Computed values

When SrNiCu₂ (R3m, #160) is calculated with DFT-LDA, the average DOS within approximately ±0.2 eV of the Fermi level is 0.469 states/eV per atom and the Fermi-surface average of vF is 5.280 10⁵ m/s.

We ran DFT-LDA on L12 TiPt₃ (Pm3̄m, #221) and found that its heat of formation is -0.88 eV/atom.

When Ca₃ZnN₂O (P4/mmm, #123) is calculated with WC, the computed bandgap energy is 0.52 eV.

We ran HSE on ScW₂B₄ (Immm, #71) and found that its average DOS within approximately ±0.2 eV of the Fermi level is 0.150 states/eV per atom.